First-principles data

- perovskite SrZrO₃ with K substituting for 2 Sr and 1 missing O per 8 formula units, lowest arrangement found, stress-free, space group Pm: PBEsol (remark: not checked against measurements) lowest zone-center optical phonon (39-atom cell, no LO-TO splitting) 42 cm-1, highest zone-center optical phonon (39-atom cell, no LO-TO splitting) 827 cm-1
- Ruddlesden-Popper-type Ba₄Hf₃O₁₀, (001) film at +2% biaxial strain, space group Cmce: PBEsol (remark: not checked against measurements; functionals give different space groups) lowest zone-center optical phonon (34-atom cell, no LO-TO splitting) 37 cm-1, highest zone-center optical phonon (34-atom cell, no LO-TO splitting) 773 cm-1